Computed values

PtAg4 (C2/m); r²SCAN; C_abs/V of a small sphere in water (400–700 nm) 26 μm²/μm³; C_abs/V of a small sphere in water (700–1350 nm) 4.7 μm²/μm³
orthorhombic Nb3Cr8Si8 (Pnma, no. 62); r²SCAN; density of electronic states at εF 0.57 per eV per atom
tetragonal Mg3ZnGa12 (P4/mmm, no. 123); r²SCAN (remark: metallic, and in good metals electrons carry most of the heat); B/G ratio 9.29; longitudinal acoustic velocity 3.44 km s⁻¹; transverse speed of sound 1.06 km s⁻¹; average acoustic velocity 1.20 km s⁻¹; Debye characteristic temperature 138 K; minimum phonon thermal conductivity 0.46 W/mK
tetragonal EuGd(PO4)2 (I-4m2, no. 119), 155Gd Mössbauer spectrum; r²SCAN; Gd Mössbauer isomer shift with respect to a source in SmPd3 0.60 mm/s; Gd quadrupole coupling constant -3.73 mm/s; main component Vzz of the EFG tensor at Gd -8.46 ×10²¹ V/m²; EFG asymmetry parameter η at the Gd site 0.18
orthorhombic NaMn2MoF8 (Cmmm, no. 65); r2SCAN+U shifted to the HSE06 gap; n (E ∥ a, λ = 589 nm) 1.51; refractive index nb at 589 nm 1.53; index of refraction along c at a wavelength of 589 nm 1.54
monoclinic Y4RhSnGe4 (C2/m, no. 12); r²SCAN; atomic volume 21.7 Å³ per atom
LaMgPd4Zn2 (R-3m); r²SCAN; ε′(633 nm) -11; imaginary dielectric function ε2(633 nm) 12
cubic Cs2YbInI6 (Fm-3m, no. 225); r2SCAN+rVV10; magnetic moment 0.00 μB per atom
La6Mg5In (Cmmm); r²SCAN; C_abs/V of a small sphere in water (400–700 nm) 18 μm²/μm³; C_abs/V of a small sphere in water (700–1350 nm) 4.5 μm²/μm³
monoclinic AgInAs2O7 (C2/c, no. 15); HSE06; calculated band-gap energy 2.84 eV
monoclinic Sr3Zn2Ge4 (C2/m, no. 12); r²SCAN; worst-axis ρ0λ 163 ×10⁻¹⁶ Ω m²
rhombohedral Rb3Ce3MgSe8 (R-3m, no. 166); r2SCAN+rVV10; rubidium 4p occupation number per atom 6.0; centre of gravity of the occupied Rb 4p states with respect to the Fermi energy -11.11 eV; cerium 5d occupation number per atom 2.0; cerium 4f occupation number per atom 1.0; centre of gravity of the occupied Ce 4f states with respect to the Fermi energy -0.99 eV; selenium 4p occupation number per atom 4.8
LiFe(SO4)2 (P21); r2SCAN+U shifted to the HSE06 gap; photon energy hν at the 1 per micron onset of direct absorption 3.59 eV; calculated excess of the optical onset over the energy gap 0.09 eV; photon energy hν at the 10 per micron onset of direct absorption 3.68 eV; 589 nm absorption coefficient due to k-conserving transitions 0.00 per μm; ideal PCE at 0.5 μm absorber thickness (direct transitions only) 1.0 %
rhombohedral Ca3LaRh8 (R3m, no. 160); r²SCAN; R(450 nm) 54 %; R(550 nm) 65 %; R(633 nm) 73 %; R(650 nm) 73 %
L11 PdAg (R-3m); r²SCAN; L* (CIELAB colour) 80; a* value 2; b* value 2; CIELAB chroma 2
hexagonal LaAl12O19 (P6_3mc, no. 186); r²SCAN; m(La) 0.33 μ_B
monoclinic Sc2NiSi2 (C2/m, no. 12); r²SCAN; free-carrier plasma frequency 2.83 eV; RMS Fermi velocity 3.43 ×10⁵ m/s; ρ0λ product 22.5 ×10⁻¹⁶ Ω m²; smallest principal plasma frequency 2.49 eV; maximum plasma energy ħω_p 3.06 eV; ρ × λ (best axis) 19.5 ×10⁻¹⁶ Ω m²
CaPdO3 (P21/m); r2SCAN shifted to the HSE06 gap; n∞ 2.65; optical dielectric constant 7.02; optical constant n at 589 nm 2.93; birefringence in the long-wavelength limit 0.230; birefringence value (Δn) at λ = 589 nm 0.243; photon energy hν at the 1 per micron onset of direct absorption 2.28 eV
rhombohedral Sb(SeO3)2 (R3, no. 146); r2SCAN+rVV10; Sb 5s partial density of states at the Fermi level per eV per Sb atom 0.68; Sb 5p partial density of states at the Fermi level per eV per Sb atom 0.022; Se 4p partial density of states at the Fermi level per eV per Se atom 0.17; O 2p partial density of states at the Fermi level per eV per O atom 0.14
trigonal RbK2ScV2O8 (P-3m1, no. 164); r2SCAN shifted to the HSE06 gap; n∞ 1.87; optical dielectric constant 3.50; optical constant n at 589 nm 1.92; birefringence in the long-wavelength limit 0.059; birefringence value (Δn) at λ = 589 nm 0.062; Abbe value 27
cubic La2NiGa6 (Fm-3m, no. 225); r²SCAN; C_abs/V of a small sphere in water (400–700 nm) 12 μm²/μm³; C_abs/V of a small sphere in water (700–1350 nm) 4.2 μm²/μm³
monoclinic CoPd2Se4 (C2/m, no. 12); r²SCAN; saturation magnetization 0.079 T; spin polarisation at the Fermi level 10 %
cubic Ba2BiSbO6; r²SCAN; electron effective mass m* 0.34 m_0
CuSnSeF (P4/nmm); r²SCAN; main component Vzz of the EFG tensor at Cu -0.74 ×10²¹ V/m²; EFG asymmetry parameter η at the Cu site 0.00; unsigned quadrupole coupling constant (QCC) of Cu 3.95 MHz; highest-frequency Cu NQR line 1.98 MHz; main component Vzz of the EFG tensor at Sn 4.07 ×10²¹ V/m²; EFG asymmetry parameter η at the Sn site 0.00
tetragonal V2Co2Zn (P4/mbm, no. 127); r²SCAN; main component Vzz of the EFG tensor at V 3.71 ×10²¹ V/m²; EFG asymmetry parameter η at the V site 0.50; unsigned quadrupole coupling constant (QCC) of V 4.66 MHz; highest-frequency V NQR line 0.973 MHz; main component Vzz of the EFG tensor at Co 2.77 ×10²¹ V/m²; EFG asymmetry parameter η at the Co site 0.28
tetragonal NbS (I4_1md, no. 109); r²SCAN; second-order elastic constant C11 337 GPa; second-order elastic constant C12 128 GPa; second-order elastic constant C13 125 GPa; second-order elastic constant C33 280 GPa; second-order elastic constant C44 101 GPa; second-order elastic constant C66 124 GPa
monoclinic Cs5NpSe6 (C2/m, no. 12); r2SCAN+rVV10; shortest Np–Se distance 2.69 Å; shortest Cs–Se distance 3.49 Å
orthorhombic K2ScTiAs2O (Immm, no. 71); HSE06; calculated band-gap energy 0.00 eV
cubic VFe2Ru (F-43m, no. 216); r²SCAN; ε′(633 nm) 6.5; imaginary dielectric function ε2(633 nm) 27
monoclinic ZnAl2SiO6 (C2/c, no. 15); r2SCAN shifted to the HSE06 gap; photon energy hν at the 1 per micron onset of direct absorption 6.48 eV; calculated excess of the optical onset over the energy gap 0.79 eV; photon energy hν at the 10 per micron onset of direct absorption 7.22 eV; 589 nm absorption coefficient due to k-conserving transitions 0.00 per μm; ideal PCE at 0.5 μm absorber thickness (direct transitions only) 0.0 %
monoclinic RbAgAu2S2 (C2/m, no. 12); r2SCAN+rVV10; second-order elastic constant C44 10.6 GPa; second-order elastic constant C55 15.2 GPa; second-order elastic constant C66 8.4 GPa; second-order elastic constant C15 -9.6 GPa; second-order elastic constant C25 5.1 GPa; second-order elastic constant C35 1.2 GPa
hexagonal DyRe2 (P6_3/mmc, no. 194); r²SCAN; mean Bader effective charge QB of Dy 1.49 e; mean Bader effective charge QB of Re -0.74 e